Calculated properties

Formula, Symmetry, System, Functional, Remark, Formation enthalpy [eV/atom], observed
half-Heusler TiNiSi, -, -, PET-OMat-S (machine-learned potential), -, -0.75, -
KLiTaNbO6, R3, 2 + 2 superlattice, SevenNet-l3i5 (machine-learned potential), -, -2.53, -
monoclinic HfZrGeSiO8, #3, 2 + 2 superlattice, MACE-MPA-0 (machine-learned potential), -, -2.98, -
monoclinic In2Al2P2BiSb, #6, 1 + 1 superlattice, DFT-PBEsol, doubtful: it includes the strain energy of another functional's geometry, -0.04, -
cadmium bromide, -, two-dimensional crystal, rev-vdW-DF2, -, -1.05, -
Sb2SSeTe, -, two-dimensional crystal, PET-OMAD-S+D3(BJ) (machine-learned potential), -, -0.12, -
monoclinic Au3CuSb4, #10, -, DFT-PBE, -, -0.03, -
WMoS4, P-6m2, -, DFT (LDA), -, -1.06, -
Hf4CN, Cmmm, 1 + 1 superlattice, MACE-MPA-0 (machine-learned potential), -, -0.99, -
tetragonal CoRh, #123, 1 + 1 superlattice, DFT-PBE, -, 0.08, -
cubic lanthanum aluminate, -, -, DFT-PBEsol, -, -3.45, "LaAlO3 (perovskite, R-3c): formation enthalpy = -1801.6 kJ/mol (298 K)"
tetragonal Hf3Ti, #123, -, DFT-PBE, -, 0.09, -
monoclinic Ti2TaNbMo4, #11, 2 + 2 superlattice, DFT-PBE, -, -0.07, -
Y2TaNbO8, P-1, 2 + 2 superlattice, DFT-PBE, doubtful: it includes the strain energy of another functional's geometry, -3.25, -
InBiPBr, -, two-dimensional crystal, PBE+D3, doubtful: it includes the strain energy of another functional's geometry, -0.23, -
trigonal Zr3Nb3Hg2, #150, 3 + 3 superlattice, SevenNet-0 (machine-learned potential), -, 0.04, -